An inhibitor layer of benzaldehyde (bound by benzaldehyde → C7H5O* + ½ H2) on clean (110) surface of molybdenum (surface cell area 1.54 nm², 0.7 molecules nm⁻²) was studied in r²SCAN+rVV10, where its covered area fraction (van der Waals spheres) equals 0.27, its maximum gap diameter, d_max equals 8.3 Å and its mean h_top of the molecules, measured from the surface equals 2.8 Å.

Within r²SCAN+rVV10, one Ca atom on suspended graphene bearing a triple-vacancy defect (remark: this method missed its lab check) is found to have a binding energy at the global-minimum site with respect to the free atom, positive if bound of 4.79 eV, an E_TS − E_free atom for penetration through the sheet of -2.93 eV, an energy of the Ca atom at its global minimum site, bulk Ca as reference of -2.55 eV, a transition-state energy of through-layer migration, bulk calcium as reference of -0.69 eV, an energy of the lowest-energy site referenced to the adatom on the pristine sheet of -3.60 eV and a transition-state energy of through-layer migration, adatom on the pristine layer as reference of -1.73 eV.

Within rev-vdW-DF2, the reaction Co(iPr-dad)* → Co* + iPr-dad* on Al/Co-terminated CoAl(110) (iPr-dad: 1,4-diisopropyl-1,4-diazabutadiene) (remark: this method puts whole depositions too far uphill; the program warned about an electronic state) is found to have a reaction energy for separately adsorbed reactants and products of -0.46 eV.

Ordered Ga-for-In substitution (1 per 8 In sites) in indium phosphide (space group No. 216) (charge-neutral In7GaP8 cell with F-43m symmetry, sheared on the (111) plane in the [11-2] direction, remaining stresses relaxed to zero) was studied in GGA-PBEsol, where its true stress in shear at 1.4% strain equals 0.37 GPa, its true stress in shear at 3.5% strain equals 0.88 GPa, its true stress in shear at 7% strain equals 1.65 GPa, its true stress in shear at 10.5% strain equals 2.32 GPa, its true stress in shear at 14% strain equals 2.86 GPa and its true stress in shear at 17.5% strain equals 3.31 GPa.

CHNH adsorbed on the Ni/Si-terminated NiSi(111) surface was studied in rev-vdW-DF2, where its d_min(C–Si), adsorbate C to surface Si equals 1.93 Å, its d_min(N–Si), adsorbate N to surface Si equals 1.84 Å, its d_min(N–Ni), adsorbate N to surface Ni equals 2.06 Å, its length of the C–H bond in the adsorbed state equals 1.10 Å, its length of the C–N bond in the adsorbed state equals 1.47 Å and its length of the N–H bond in the adsorbed state equals 1.02 Å.

Within ωB97X-D3(BJ), the reactant-side complex (gas-phase protolysis, Al(CH3)2Cl + CH3OH → Al(CH3O)(CH3)2 + HCl) (2S+1 = 1) is found to have an entropy relative to the separated reactants at 298 K and 1 bar of -158.6 J/(mol K) and an overall charge on the first reactant's atoms by Hirshfeld (stockholder) partitioning of -0.29 e.

Within HSE06 on r²SCAN geometries, an O atom (bonded to 1 In and 2 Ga; to 1 In and 3 Ga without the defect; 1.86 Å from the defect) at an O vacancy holding one H (charge +1; as H on metal; the missing O was bonded to 2 Ga and 1 Zn; nearest metals Zn at 2.2 Å, Ga at 2.2 Å, Ga at 2.4 Å, Zn at 2.8 Å and Ga at 3.2 Å) in amorphous InGaZnO4 (remark: such values missed their lab check; a learned potential made the glass) is found to have a NQCC C_Q for ¹⁷O of -4.81 MHz.

the attack of aqueous OH⁻ on SiGe beneath its native oxide (modeled by the Ge(OSiH3)2(SiH3)-SiH3 cluster) with rupture of the Ge–Si bond (3 extra explicit H2O, [etchant] = 1 M, associative pathway) was studied in ωB97M-V/SMD//B3LYP-D4 (remark: this method missed its lab check; no saddle was found, so a constrained structure stands in for it), where its Gibbs free energy of TS2 (Ge–Si bond cleavage) relative to the separated reactants at 25 °C equals 68.9 kJ mol⁻¹.

A Zr atom (bonded to 5 O at 1.90 to 2.10 Å; 3.5 Å into the orthorhombic Hf0.5Zr0.5O2 from the electrode's outer plane that the polarization points away from) in a stack of orthorhombic Hf0.5Zr0.5O2 MIM structure with W(001) electrodes was studied in LAK ΔSCF on r²SCAN geometries (remark: atoms' shifts narrowly missed their lab check; one small model of the interface; a final state screened by an electron from the metal, up to 1 eV under the poorly screened one; the oxide's binding energies are probably too high), where its Zr 3d binding-energy shift from gaseous ZrF4 (Fermi-level reference for the solid, vacuum-level reference for the gas) equals -9.30 eV.

YNi2Ge2 (space group No. 139) (r²SCAN geometry) was studied in HSE06 + Boltzmann transport with a constant mean free path (remark: not checked against measurements), where its transverse Lorentz-force magnetoresistance Δρ/ρ (mean over three axes, B × MFP = 100 T nm) equals 0.95 %, its transverse Lorentz-force magnetoresistance Δρ/ρ (mean over three axes, B × MFP = 1000 T nm) equals 20 %, its orbital Δρ/ρ (B ∥ I, three-axis average, Bℓ = 100 T nm) equals 0.47 % and its orbital Δρ/ρ (B ∥ I, three-axis average, Bℓ = 1000 T nm) equals 9.6 %.

Within transition-state theory on ωB97M-V//r²SCAN+rVV10, the reaction O-H* + MoO2Br2 → O-MoO2Br* + HBr on amorphous Al2O3 with 7.2 OH per nm² (1.11 nm² cell, gas at 10 Pa) (remark: not checked against measurements; one patch of a glass that a learned potential made; other bonds change too; the slab has a lower form) is found to have an Arrhenius activation energy for desorption of the gaseous product at 250 °C of 0.40 eV and a log10[k_des(product) (s⁻¹)] at 250 °C of 11.1.

The B step (close-packed, with a triangular microfacet) on the (111) surface of Ir (space group Fm-3m) (unreconstructed, one layer high, from the vicinal (775) surface with terraces 14.9 Å wide) was studied in RPBE on rescaled PBEsol geometries (remark: the same calculation in r2SCAN+rVV10 missed its lab check), where its step energy per repeat unit along the edge equals 516 meV and its step energy per unit length equals 187.6 meV/Å.

Within B2GP-PLYP-D3(BJ)//ωB97X-D3(BJ), the polar dissociation of an isolated SO2Cl2 molecule to SOCl2⁺ and O⁻ by electron impact (remark: not checked against measurements) is found to have a thermochemical threshold at 0 K of 13.28 eV.

the gas-phase reaction HF + Si(NH2)(OSiH3)3 → NH3 + SiF(OSiH3)3 (second reactant: a molecular model of an amino group on oxide; surface modeled: silicon oxynitride) was studied in ωB97X-D3(BJ), where its H–N internuclear separation for the new bond in the first-listed product equals 1.01 Å, its Mayer bond order of the new H-N bond in the first product equals 1.00, its Si-F distance (new bond, second product) equals 1.58 Å, its BO_Mayer(Si–F) of the new bond in product 2 equals 1.22 and its Hirshfeld atomic charge of silicon at the reaction centre in the second product equals 0.63 e.

Within CCSD(T) with measured sublimation enthalpies and rev-vdW-DF2's formation energy of the solid, the reaction Ru(C6H6)(chd)(g) + 3 [AlH(CH3)2]2(g) → RuAl6(s) + 2 C6H6(g) + 1/2 H2(g) + 5 CH3(g) + 7 CH4(g) (chd: 1,3-cyclohexadiene) is found to have a change in enthalpy on reaction, ΔH, at 298 K of 3.20 eV.

A defect pair of a missing Si atom and F in an interstitial position in 4H-silicon carbide (4H polytype, charge -2, spin 1/2, on the quasi-cubic site of Si, about Cs symmetry, nucleus: F with 1 C at 1.42 Å, part of the defect, 2.37 Å from the atom with the most spin) was studied in PBEsol on HSE06 geometries (remark: in a test radical the isotropic part was over 25% off the all-electron value), where its Fermi contact hyperfine constant for ¹⁹F equals 28.1 MHz and its axial component b of the fluorine-19 hyperfine interaction (A∥ = a_iso + 2b) equals 70.9 MHz.

outward diffusion of O at the Al/Sc-terminated Al3Sc(111) surface (the most weakly bound atom of an adsorbed layer of 4.6 O atoms/nm² (4 per cell), with the others left on the surface, from its most stable site up to 2.15 Å deep to that on the surface) was studied in rev-vdW-DF2 (remark: not checked against measurements), where its ZPE-uncorrected overall barrier equals 0.12 eV, its change in the energy barrier on including zero-point energy equals -0.01 eV and its frequency prefactor evaluated at 300 °C equals 5.9e+12 s⁻¹.

gaseous Ta(OMe)4 (name: tetramethoxotantalum) was studied in ωB97X-D3(BJ), where its Ta Hirshfeld charge equals 0.71 e, its minimum Hirshfeld fragment charge q(OMe) of one methoxo ligand equals -0.19 e, its highest net Hirshfeld charge of any OCH3 ligand equals -0.17 e, its Hirshfeld spin population ρ_spin(Ta) equals 0.85 and its Hirshfeld spin population of each OMe group equals 0.04.

a free-standing (011) film of 5 cation layers cut from polar orthorhombic (Pmn21) HfO2 (indexed on a 3.4 × 5.1 × 3.8 Å cell, bare, faces named by its polarization as cut) was studied in r²SCAN+rVV10 (remark: not checked against measurements; the film left that phase as it relaxed, and what it became depends on the search), where its surface excess stress per side of the slab, parallel to the 6.81 Å cell axis (negative if compressive) equals 6.73 N/m, its excess stress per surface transverse to the 6.81 Å cell edge (positive values tensile) equals -1.87 N/m and its per-face excess shear stress magnitude along the 6.81 Å cell vector equals 2.00 N/m.

Within DD-PBE0, chlorine incorporated in place of oxygen in an amorphous In-Zn-O network (In-to-Zn ratio of 2 to 1) (mean of the values at the individual sites) (remark: a learned potential made the glass; not checked against measurements; the sites that gave a value needn't be typical) is found to have a ΔE_rxn of O vacancy filling (½Cl2 reference, charge 0 → +1, E_F = E_C, negative when favored) of -1.74 eV.

the CH3C(O)NCH adsorbate on Rh(111) was studied in rev-vdW-DF2 (remark: some starts fell apart, so it may be short-lived), where its length of the C–O bond in the adsorbed state equals 1.25 Å.

the hcp Ru(0001) / 7 atomic planes of N-terminated rock-salt TiN(111) / CsCl-type RuAl(110) junction (lowest layer named first, shared in-plane supercell holding 12:10:6 surface cells, peak strain 3.8%, angle between close-packed rows across the lower interface 27°, across the upper 21°) was studied in PBEsol + Landauer transport (remark: the same calculation in r2SCAN missed its lab check on sharp joins of pure metals; an idealized interface), where its RA equals 2.05 fΩ m², its mean probability of electron backscattering into the lower Ru for incidence from that side equals 77.9 %, its ⟨R⟩ from the top RuAl side equals 73.0 % and its area-normalised Landauer conductance, G/A equals 0.3683 ×10¹⁵ S/m².

The reaction Zn* + THF(g) → Zn(THF)* at a top Zn atom (originally bonded to 4 F and 1 O) on fluorinated wz-ZnO(10-10), 11.9 F nm⁻² (1.34 nm² surface cell) was studied in HSE06-D3(BJ)//r²SCAN+rVV10 (remark: not checked against measurements; the surface is metastable, as it has a lower form), where its reaction energy ΔE for taking up the ligand equals -0.94 eV.

rutile TiO2 with 1 Sc for Ti and 1 Ta for Ti in 8 formula units (lowest arrangement found, stress-free, space group Cm, the ideal rutile cell's axes a ≤ b) was studied in PBEsol on r²SCAN+rVV10 geometries (remark: this method missed its lab check; functionals give different space groups), where its electronic dielectric constant along a equals 6.65, its high-frequency dielectric constant along b equals 6.65 and its high-frequency dielectric constant along c equals 7.67.